formula & system & theory & remark & result \\
\hline
Ga-Zn-O in the amorphous phase (Ga:Zn at. ratio 2:1) & Zn atom (neighbours O at 2.03, 2.03, 2.05, 2.06 and 2.11 Å; nearest metal Ga at 2.77 Å; 2.63 Å from the defect) at interstitial H (charge +1; as a hydroxyl; nearest metals Ga at 2.4 Å, Zn at 2.5 Å, Zn at 2.6 Å, Ga at 2.7 Å and Ga at 3.0 Å) & r²SCAN ΔSCF & not checked against measurements; a learned potential made the glass; includes a lasting rearrangement of the glass; without the cell's charged background, about 0.2 eV higher per unit of positive charge & Zn 2p XPS binding energy shift vs. the mean over Zn atoms in the defect-free film -0.29 eV \\
amorphous In-Zn oxide (In:Zn = 1:5) & Zn atom (neighbours O at 1.91, 1.97, 2.00 and 2.04 Å; nearest metal Zn at 2.66 Å), defect-free, quenched sample 4 & HSE06 ΔSCF on r²SCAN geometries & not checked against measurements; a learned potential made the glass & Zn 2p XPS binding energy shift vs. the mean over Zn atoms in the defect-free film -0.10 eV \\
non-crystalline In–Ga–Zn oxide with [In]:[Ga]:[Zn] = 5:1:6 & Zn atom (with a share of the trapped electrons; neighbours O at 1.94, 1.95 and 2.03 Å; nearest metal In at 2.50 Å; 3.86 Å from the defect) at an O vacancy holding one H (charge -1; as H on metal; the missing O was bonded to 3 In and 1 Zn; nearest metals Zn at 1.7 Å, In at 1.9 Å, In at 2.7 Å, Zn at 3.1 Å and In at 3.2 Å) & LAK ΔSCF on r²SCAN geometries & not checked against measurements; a learned potential made the glass; metals trap two of the electrons, and in HSE06 such forms are almost never as stable as charge +1; without the cell's charged background, about 0.2 eV higher per unit of positive charge & Zn 2p XPS binding energy shift vs. the mean over Zn atoms in the defect-free film 0.07 eV \\
amorphous HfO2 on amorphous In3GaZn2O8 & Zn atom (bonded to 3 O at 1.86 to 1.92 Å; 1.3 Å from the defect's centre; 1.5 Å into the amorphous In3GaZn2O8 from the interface) at an O vacancy with added 2 H (charge +4; 0.3 Å into the amorphous In3GaZn2O8 from the interface) in a stack & r²SCAN ΔSCF on HSE06 geometries & atoms' shifts narrowly missed their lab check; one small model of the interface; includes a wider rearrangement of the stack; the passivant doesn't stay bonded at the defect & ΔBE(Zn 2p) vs. the interior mean of defect-free amorphous In$_{3}$GaZn$_{2}$O$_{8}$ 1.56 eV \\